DFT results

Formula	Space group	Functional	Remark	Energy of formation [eV/atom]
Nb3MoCo8	P3m1, #156	LDA	doubtful: it includes the strain energy of another functional's geometry	-0.13
B4PAs2Sb	Cm	r²SCAN	-	-0.04
Fe3Co3Pt2	Fmmm	MACE-MPA-0 (machine-learned potential)	-	-0.10
NaTePO5	P-1, #2	PBEsol+D3(BJ)	doubtful: it includes the strain energy of another functional's geometry	-1.89
YMn2B2	I4/mmm, #139	mBEEF	doubtful: it includes the strain energy of another functional's geometry	-0.24
Cu2HgGeS2Te2	Fmm2, #42	HSE06	doubtful: it includes the strain energy of another functional's geometry	-0.26
Y2RhGa3	P63/mmc	vdW-DF2	doubtful: it includes the strain energy of another functional's geometry	-0.53
Sc3MoN4	P2/c, #13	PET-OMAD-S (machine-learned potential)	-	-1.73
MnFe6Pt2Ni	P4mm, #99	PBEsol	doubtful	-0.02
HfZrPd12In2	I4/mmm, #139	MS-PBEl	doubtful: it includes the strain energy of another functional's geometry	-0.72
Hf4Ti2Si3Ge	Amm2	PBEsol	-	-0.83
YRhBi2	C2/m, #12	PET-OMat-S (machine-learned potential)	-	-0.51
Ba4Ca3MgGe4	Pm, #6	HSE06	-	-0.62
Ti3TaGa2C2	P3m1	PBEsol	-	-0.80
FeCo5Ni2	I4/mmm, #139	PBEsol	-	0.02
Nb2Te3	P21/m, #11	PET-OMat-S (machine-learned potential)	doubtful: it relaxed to a cell whose proportions differ from the given one's by over 8%	-0.44